First-principles data

Task: estimate the GGA-PBEsol result for MgCd3Se2TeS in Pm.
Answer: energy of mixing from MgCd3Se2Te2 and MgCd3Se2S2 in the Pm structure 10.14 meV/atom